With GGA-PBEsol, we obtain for Cd₃PBrI₂ (Pm) (ε_[010] = -0.75%, uniaxial) (remark: without LO-TO splitting) a highest optical phonon frequency at Γ of 349 cm⁻¹.

With r²SCAN, we obtain for InGa2AlAs4 (Amm2) (-3% uniaxial strain along [100]) (remark: without LO-TO splitting) a highest optical phonon frequency at Γ of 361 cm⁻¹.

Calculations on ordered AuAlSe₁.₅Te₀.₅ (C2) (at 2 gigapascals) with r²SCAN (remark: without LO-TO splitting) yield a highest optical phonon frequency at Γ of 375 cm⁻¹.

Calculations on Gd3ScO (Pm-3m) with MACE-MPA-0 (machine-learned potential) (remark: not the ground state; without LO-TO splitting) yield a highest optical phonon frequency at Γ of 315 cm⁻¹.

Calculations on ordered Na₀.₅Li₀.₅AlTe₂ (I4̄) with r²SCAN (remark: without LO-TO splitting) yield a highest optical phonon frequency at Γ of 324 cm⁻¹.

Calculations on NbRhCu₄ (F4̄3m) (at 3 gigapascals) with r²SCAN (remark: without LO-TO splitting) yield a highest optical phonon frequency at Γ of 398 cm⁻¹.

With r²SCAN, we obtain for CuZn₂GaTe₄ (I4̄2m) (remark: without LO-TO splitting) a highest optical phonon frequency at Γ of 200 cm⁻¹.

With GGA-PBEsol, we obtain for TiTaIr₂ (Pm) (remark: without LO-TO splitting) a highest optical phonon frequency at Γ of 237 cm⁻¹.

With r²SCAN, we obtain for ordered Na₀.₅Rb₀.₅BiTe₂ (C2) (remark: without LO-TO splitting) a highest optical phonon frequency at Γ of 138 cm⁻¹.

Calculations on NaAgF₂ (R3̄m) with r²SCAN (remark: without LO-TO splitting) yield a highest optical phonon frequency at Γ of 472 cm⁻¹.

With r²SCAN, we obtain for ordered Hg₀.₂₅Zn₀.₇₅S₀.₂₅Se₀.₇₅ (P3m1) (remark: without LO-TO splitting) a highest optical phonon frequency at Γ of 313 cm⁻¹.

Calculations on CaCu₂Al (P6₃/mmc) with HSE (remark: without LO-TO splitting) yield a highest optical phonon frequency at Γ of 316 cm⁻¹.